HSE06 hybrid DFT predicts that In₃Al₂GaP₆ [C2/m, monoclinic] has a mean atomic volume of 18.4 Å^3/atom. DFT-LDA predicts that FePdAl2 [P4/mmm] has a mean atomic volume of 12.4 Å^3/atom. r2SCAN meta-GGA gives Ti₃Ni₂Ga [P4/mmm, tetragonal] a mean atomic volume of 14.1 Å^3/atom. DFT (PBEsol) gives AlLa [Pm3̄m, cubic] a mean atomic volume of 26.4 Å^3/atom. r2SCAN meta-GGA predicts that ordered KInSi₀.₅Ge₁.₅O₆ [P1, triclinic] has a mean atomic volume of 13.1 Å^3/atom. MS-B86bl gives ordered Ba₀.₅Ca₀.₅AuAg [P3̄m1, trigonal] (at 8 GPa) a mean atomic volume of 22.8 Å^3/atom. r2SCAN+D3(BJ)-ATM gives MgCdSe2 [I-42d] a mean atomic volume of 27.2 Å^3/atom. DFT-LDA gives Ti2Te5S [Pm] a mean atomic volume of 24.2 Å^3/atom.